Within r2SCAN+U, BaCaMoF7 (P21/c) is found to have a shear modulus G of 20 GPa and a Young's modulus (Y) of 53 GPa.